Task: estimate the r²SCAN+rVV10 result for a free-standing (110) film of 6 cation layers cut from tetragonal (P42/nmc) ZrO2 (indexed on a 3.6 × 3.6 × 5.2 Å cell, with 1 × (O replaced by 2 Cl) on each face per 26 Å² cell) (remark: not checked against measurements; it may have no barrier to the lower form; only metastable).
Answer: surface energy σ (mean of both faces, relative to the crystal and free HCl and H2O at 0 K) 1.21 J/m^2, energy with respect to the bulk monoclinic (P21/c) phase and isolated HCl and H2O molecules at 0 K 393.1 meV per cation, reaction energy ΔE_r of the pristine film with HCl, releasing H2O, per O replaced by 2 Cl (negative if favourable) -1.535 eV, E_rel with respect to the lowest minimum located for this film 50 meV per cation, absolute vacuum-level difference between the two surfaces 0.03 eV and ionisation energy minus that of the adsorbate-free film (taken from the bulk valence band edge, mean of both sides) 0.92 eV

Q: What does one-shot HSE06 on r²SCAN+rVV10 orbitals and geometries give for a free-standing (001) film of 2 cation layers cut from monoclinic (P21/c) Hf0.5Zr0.5O2 (Hf and Zr in alternate planes, with 2 × (O replaced by 2 F) on each face per 27 Å² cell) (remark: not checked against measurements)?
A: The surface energy σ (mean of both faces, relative to the crystal and free HF and H2O at 0 K) is -0.98 J/m^2, the energy with respect to the bulk monoclinic (P21/c) phase and isolated HF and H2O molecules at 0 K is -813.4 meV per cation, the energy of the parent bulk crystal relative to the bulk monoclinic (P21/c) phase is 0.1 meV per cation, the reaction energy ΔE_r of the pristine film with HF, releasing H2O, per O replaced by 2 F (negative if favourable) is -2.284 eV and the ionisation energy minus that of the adsorbate-free film (taken from the bulk valence band edge, mean of both sides) is 2.41 eV.

Q: What does one-shot HSE06 on r²SCAN+rVV10 orbitals and geometries give for an m-HfO2 (-111) slab in vacuum (P21/c, 5 cation layers) (exchange of one O for 2 F on both faces, 2 per face per 44 Å² cell) (remark: not checked against measurements)?
A: The surface energy σ (mean of both faces, relative to the crystal and free HF and H2O at 0 K) is -0.23 J/m^2, the energy with respect to the bulk monoclinic (P21/c) phase and isolated HF and H2O molecules at 0 K is -61.6 meV per cation, the reaction energy ΔE_r of the pristine film with HF, releasing H2O, per O replaced by 2 F (negative if favourable) is -1.845 eV and the ionisation energy minus that of the adsorbate-free film (taken from the bulk valence band edge, mean of both sides) is 1.03 eV.